Computed values

amorphous Al2O3 surface with 7.2 F atoms per nm², reaction MoOCl4 → MoOCl3* + Cl*, in-plane cell area 1.11 nm² / ωB97M-V//r²SCAN+rVV10 (remark: r2SCAN+rVV10 missed its lab check on barriers; one patch of a glass that a learned potential made; the slab has a lower form) / TS energy relative to separated reactants -0.80 eV
bare Ru(0001), reaction Ru(cymene)(chd) → Ru(cymene)* + chd* (Ru(cymene)(chd) = (1,3-cyclohexadiene)(p-cymene)ruthenium) at a full inhibitor layer of acetylacetone (enol) (bound by Hacac → C5H7O2* + ½ H2; 2.5 per nm²), 1.57 nm² cell / rev-vdW-DF2//r²SCAN+rVV10 (remark: not checked against measurements; from a constrained structure, not a true saddle; its electronic state is in doubt; the inhibitors move aside, over an unknown barrier) / TS energy relative to separated reactants 2.98 eV / Ea from the adsorbed state 3.88 eV / ΔETS, inhibited minus uninhibited surface, each at its best site 5.19 eV